First-principles data

| crystal | symmetry | case | method | remark | result | experimental value |
|---|---|---|---|---|---|---|
| A15 V3Si | Pm-3n | - | PW91 | - | ΔE_f -0.45 eV/atom | formation enthalpy -36 kcal/mol (298 K) |
| Cs2HgO2 | I4/mmm, tetragonal | - | GLLB-SC | - | hole effective mass (harmonic mean over directions) 1.715 m_e | - |
| MoCoNiCu | I-4m2 | - | DFT-r2SCAN | - | electronic DOS in a window of about ±0.2 eV centered on the Fermi energy 0.724 states/eV per atom; mean Fermi speed 3.029 10⁵ m/s; isotropically averaged Drude plasma energy 4.325 eV; ħω_p,ab 5.078 eV; intraband plasma frequency ω_p (E ∥ c) 2.129 eV; ρ_0λ averaged over transport directions 9.442 10⁻¹⁶ Ω m² | - |
| zinc-blende GaSb | F-43m, cubic | under biaxial strain of +2% in the (001) plane, other dimensions fixed | PBE+SOC | doubtful: the gap is so narrow that the bands may be crossed or inverted | calculated minimum direct band gap 0.048 eV | unstrained GaSb (cubic, F-43m): band gap 0.72 eV (300 K) |
| AgAl3 | I4/mmm, tetragonal | - | DFT-PBE | - | electronic DOS in a window of about ±0.2 eV centered on the Fermi energy 0.322 states/eV per atom; mean Fermi speed 13.70 10⁵ m/s | - |
| wurtzite GaN | P6_3mc, hexagonal | (0001) in-plane biaxial strain of -0.75% | DFT-PBEsol | - | frequency of the lowest Γ-point optical mode (negative values denote imaginary frequencies) 135.2 cm-1; orientation-averaged phonon thermal conductivity at 300 K 244.7 W/mK; lattice thermal conductivity κ_⊥ (normal to c) at 300 K 244.5 W/mK; c-axis κ_lat at 300 K 245.1 W/mK; lattice thermal conductivity (κ_xx + κ_yy + κ_zz)/3 at 300 K with one isotope per element 331.2 W/mK | GaN (P63mc): thermal conductivity 2 W/(cm K) (single crystal, 1e+18 carriers per cm³, in the basal plane, 298 K, n-type, laser flash); unstrained GaN (P63mc): thermal conductivity 200 W/(m K) (along c); unstrained GaN (wurtzite, P63mc): thermal conductivity 2.3 W/(cm K) |
| zinc-blende SiC | - | under biaxial strain of +1% in the (001) plane, other dimensions fixed | PET-MAD-S 1.6 (machine-learned potential) | - | strain energy per atom 3.090 meV atom⁻¹; average in-plane stress (tensile positive) 4.679 GPa | - |
| bcc Ba | - | -2.4% axial strain in the [111] direction | PET-MAD-S 1.6 (machine-learned potential) | - | strain energy per atom 2.187 meV atom⁻¹; uniaxial stress (+ tensile, − compressive) -0.478 GPa | - |